{"compound": "FeCu4Se3S", "space_group": "Cm", "method": "PBEsol+DMFT", "remark": "doubtful: differences from other cells or methods may come from unequal k-meshes, smearings or other settings", "max. long-lived d moment (PM state) [μ_B]": 2.804, "maximum short-time (τ = 0) d-shell moment [μ_B]": 2.971}